[r2SCAN+rVV10] Fm-3m Cu(110) on top of Fm-3m BaTe(100), lattice match 2 (remark: this method failed a lab check: work of separation): work of separation = 1.05 J/m2
[r2SCAN+rVV10] Fm-3m Al(110) on top of P-4m2 AlInP2(112) [zincblende (110)] (remark: this method failed a lab check: work of separation): work of separation = 1.22 J/m2
[r2SCAN+rVV10] P4/mmm MnPd(101) on top of C2/c CaAl4O7(100) (remark: this method failed a lab check: work of separation): work of separation = 0.977 J/m2
[r2SCAN+rVV10] P-3m1 SrMg2Bi2(10-11) on top of I-42d CuBS2(103): work of separation = 0.970 J/m2, shortest distance across the interface = 2.49 Å, dipole-induced potential shift at the interface = -0.824 eV
[r2SCAN+rVV10] Pm-3m TiIr3(110) on top of I-42d CuGaSe2(110) (remark: this method failed a lab check: work of separation): work of separation = 2.51 J/m2
[r2SCAN+rVV10] C2/c K2PaF7(001) on top of P42/mnm SnO2(110): work of separation = 1.12 J/m2, shortest distance across the interface = 2.10 Å, dipole-induced potential shift at the interface = -0.968 eV
[r2SCAN+rVV10] δ-MoN-structured MoN(10−11) covered by Au(111): work of separation = 2.39 J/m2, metal–substrate work of adhesion W_a (not exceeding 2σ_metal) = 2.39 J/m2, equilibrium wetting angle θ_eq = 17.5 °, interface spacing = 2.19 Å
[r2SCAN+rVV10] P-3m1 CaCd2As2(0001) on Pnma SrH2(001): work of separation = 0.855 J/m2, shortest distance across the interface = 1.94 Å, dipole-induced potential shift at the interface = 1.42 eV
[r2SCAN+rVV10] rock salt-structured KCl(110) covered by Cu(111) (remark: this method failed a lab check: a work of adhesion's change between two substrates): work of separation = 0.460 J/m2, metal–substrate work of adhesion W_a (not exceeding 2σ_metal) = 0.458 J/m2, equilibrium wetting angle θ_eq = 139 °
[r2SCAN+rVV10] Cmcm TiSi2(010) on Imm2 Cu2SnTe3(010): work of separation = 1.45 J/m2, shortest distance across the interface = 2.29 Å, Φ(TiSi2) − Φ(Cu2SnTe3) = -0.943 eV
[r2SCAN+rVV10] Im-3m Na(110) on top of Pnma PdSi(101): work of separation = 1.47 J/m2, shortest distance across the interface = 2.92 Å, Φ(Na) − Φ(PdSi) = -1.89 eV
[r2SCAN+rVV10] Fm-3m Pt(100) on Pa-3 CoS2(100): work of separation = 2.39 J/m2, shortest distance across the interface = 2.21 Å, Φ(Pt) − Φ(CoS2) = 1.05 eV